Computed values

Calculations on a surface Hf atom (bonded to 6 O, and to Cl of the adsorbate; 1.1 Å below the adsorbate-free surface's top heavy atom) beside the adsorbed product of the step O-H* + AlCl3 → O-AlCl2* + HCl on hydroxylated monoclinic HfO2(001), with 7.6 bridging OH per nm² (coverage 0.95 per nm²) with PBEsol ΔSCF on r²SCAN+rVV10 geometries (remark: its lab check passed, but had no case like this; its calibration, in a metal, may not carry over; the product may have lower forms; less sure for a transition metal in a compound) yield a Hf 4f7/2 binding energy (referenced to the vacuum level of the adsorbate-free surface, calibrated to one measured line) of 21.02 eV.